First-principles data

With LAK + Landauer transport, we obtain for the hcp Ru (21-31) twin grain boundary with H solute atoms (interstitial, 3.21 solute atoms per nm²) (remark: the same calculation in r2SCAN missed its lab check on pure metals' clean boundaries; may not be converged) a ΔRA relative to the clean boundary of 0.004 fΩ m², an ASR (area-specific resistance) of 0.782 fΩ m², a ⟨R⟩, average electron reflection probability of 54.3 % and a ballistic Landauer conductance per unit area of 0.6937 ×10¹⁵ S/m². With r2SCAN + Landauer transport, we obtain for interstitial C at the asymmetric 35.4° grain boundary (1 -4 1)/(-11 -4 5) (Σ27) in bcc Mo (site ranked 50 of 67 from the most stable by a learned potential, 0.79 solute atoms per nm²) (remark: this method missed its lab check on pure metals' clean boundaries) a ΔRA relative to the clean boundary of 0.061 fΩ m², an ASR (area-specific resistance) of 1.00 fΩ m², a mean probability of electron backscattering into the (1 -4 1) grain for incidence from that grain of 55.4 %, a mean probability of electron backscattering into the (-11 -4 5) grain for incidence from that grain of 54.7 % and a ballistic Landauer conductance per unit area of 0.5479 ×10¹⁵ S/m². Calculations on B at the Σ5 (210)[001] symmetric tilt grain boundary in fcc Cu (interstitial, 1.17 solute atoms per nm²) with LAK + Landauer transport (remark: the same calculation in r2SCAN missed its lab check on pure metals' clean boundaries; may not be converged) yield a ΔRA relative to the clean boundary of 0.027 fΩ m², an ASR (area-specific resistance) of 0.172 fΩ m², a ⟨R⟩, average electron reflection probability of 16.6 % and a ballistic Landauer conductance per unit area of 0.9630 ×10¹⁵ S/m². Calculations on substitutional Si on Al sites at the Σ3 (112)[1-10] STGB in CsCl-structured RuAl (1.15 solute atoms per nm²) with r2SCAN + Landauer transport (remark: this method missed its lab check on pure metals' clean boundaries; the solute hardly binds there; the solute's site lies off the boundary plane; may not be converged) yield a ΔRA relative to the clean boundary of 0.011 fΩ m², an ASR (area-specific resistance) of 0.666 fΩ m², a ⟨R⟩, average electron reflection probability of 47.6 % and a ballistic Landauer conductance per unit area of 0.7141 ×10¹⁵ S/m². With LAK + Landauer transport, we obtain for the Ti impurity in the coherent twin boundary (Σ3 [1-10](111) symmetric tilt) of FCC Rh (substituting for Rh, 1.33 solute atoms per nm²) (remark: the same calculation in r2SCAN missed its lab check on pure metals' clean boundaries; may not be converged) a ΔRA relative to the clean boundary of 0.0719 fΩ m², an ASR (area-specific resistance) of 0.139 fΩ m², a ⟨R⟩, average electron reflection probability of 23.8 % and a ballistic Landauer conductance per unit area of 1.707 ×10¹⁵ S/m². With r2SCAN + Landauer transport, we obtain for Ru substituting for Ni at the Σ3 (112)[1-10] symmetric tilt grain boundary in CsCl-type NiAl (2.49 solute atoms per nm²) (remark: this method missed its lab check on pure metals' clean boundaries; may not be converged) a ΔRA relative to the clean boundary of 0.179 fΩ m², an ASR (area-specific resistance) of 0.470 fΩ m², a ⟨R⟩, average electron reflection probability of 33.0 % and a ballistic Landauer conductance per unit area of 0.7020 ×10¹⁵ S/m². Calculations on Sn in the Σ = 5 (210) symmetric tilt boundary of fcc Ir, tilt axis [001] (substituting for Ir, 3.03 solute atoms per nm²) with PBEsol with spin–orbit coupling + Landauer transport (remark: the same calculation in r2SCAN missed its lab check on pure metals' clean boundaries; may not be converged) yield a ΔRA relative to the clean boundary of 0.185 fΩ m², an ASR (area-specific resistance) of 0.682 fΩ m², a ⟨R⟩, average electron reflection probability of 57.2 % and a ballistic Landauer conductance per unit area of 0.8383 ×10¹⁵ S/m².